With the RPA on the spins' coupling (on r²SCAN+U's orbitals), we obtain for CrGaNiO₄ (#91) a lead of parallel spins by the RPA of -8 meV per magnetic atom. Calculations on CuC₅H₆O₄·H₂O (#14) with the RPA on the spins' coupling (on r²SCAN+U's orbitals) yield a lead of parallel spins by the RPA of -12 meV per magnetic atom. Calculations on CuMgP2O7 (P-1) with the RPA on the spins' coupling (on r²SCAN+U's orbitals) yield a lead of parallel spins by the RPA of -4 meV per magnetic atom. With the RPA on the spins' coupling (on r²SCAN+U's orbitals), we obtain for Mn3GeO6 (R3) a lead of parallel spins by the RPA of -46 meV per magnetic atom. Calculations on Cr₇P₆O₂₄ (#2) with the RPA on the spins' coupling (on r²SCAN+U's orbitals) yield a lead of parallel spins by the RPA of -17 meV per magnetic atom. Calculations on O'3-NaNiO2 (C2/m) (u: 1.0) with the RPA on the spins' coupling (on r²SCAN+U's orbitals) (remark: too small to rank the orders) yield a lead of parallel spins by the RPA of 4 meV per magnetic atom. Calculations on Ti₂MnMgO₆ (#146) with the RPA on the spins' coupling (on r²SCAN+U's orbitals) (remark: too small to rank the orders) yield a lead of parallel spins by the RPA of -4 meV per magnetic atom. With the RPA on the spins' coupling (on r²SCAN+U's orbitals), we obtain for MnCuCl₃ (#15) (remark: too small to rank the orders) a lead of parallel spins by the RPA of 0.0 meV per magnetic atom. With the RPA on the spins' coupling (on r²SCAN+U's orbitals), we obtain for TaFeMn₂O₆ (#146) a lead of parallel spins by the RPA of -105 meV per magnetic atom. Calculations on V₃TiO₉ (#9) with the RPA on the spins' coupling (on r²SCAN+U's orbitals) (remark: too small to rank the orders) yield a lead of parallel spins by the RPA of -1 meV per magnetic atom. With the RPA on the spins' coupling (on r²SCAN+U's orbitals), we obtain for In₂CoO₄ (#227) (remark: too small to rank the orders) a lead of parallel spins by the RPA of -4 meV per magnetic atom. Calculations on V₂Al₄O₉ (#165) with the RPA on the spins' coupling (on r²SCAN+U's orbitals) (remark: too small to rank the orders) yield a lead of parallel spins by the RPA of -2 meV per magnetic atom.